Simulation summary

[SOGGA] tetragonal Pd₉CuSn₂ in P4/mmm, +2% uniaxial strain along [110], other dimensions held: average DOS within approximately ±0.4 eV of the Fermi level = 0.842 states/eV per atom
[EV93] tetragonal Sr₄WSnO₈ in P4/mmm, +4.5% uniaxial strain along [100], other dimensions held: average DOS within approximately ±0.4 eV of the Fermi level = 0.233 states/eV per atom
[DFT-HSE06] tetragonal Sc₃HfAg₄ in I4/mmm, I4/mmm order with 50% unlike pairs: average DOS within approximately ±0.4 eV of the Fermi level = 0.646 states/eV per atom
[DFT-PBEsol] orthorhombic ZrAuPb in Pnma, on the lattice of ZrAuSn: average DOS within approximately ±0.4 eV of the Fermi level = 0.416 states/eV per atom
[DFT-PBEsol] cubic Co₂AgS₄ in Fd-3m, at 2.5 GPa: average DOS within approximately ±0.4 eV of the Fermi level = 0.500 states/eV per atom
[DFT-PBEsol] rhombohedral Ta₇Li₆ in R-3m, on the lattice of Ta7Cu6: average DOS within approximately ±0.4 eV of the Fermi level = 0.817 states/eV per atom
[DFT-HSE06] Hf4CO in I41md: average DOS within approximately ±0.4 eV of the Fermi level = 0.313 states/eV per atom
[v2-sregTM] monoclinic Ti₃PtS₄Te₄ in P2/m: average DOS within approximately ±0.4 eV of the Fermi level = 0.461 states/eV per atom